In3GaAl2N6 (Cm, no. 8), -1.2% biaxial strain in the (001) plane by r²SCAN -> hole eff. mass (directional harmonic avg.) 0.466 m_e
Y2Ga3Al3N8 (Pm), on the lattice of In2Ga3Al3N8 by GGA-PBE -> hole eff. mass (directional harmonic avg.) 0.742 m_e